Hg2Zn3S2Te3 in Imm2 by r2SCAN -> theoretical band gap 0.28 eV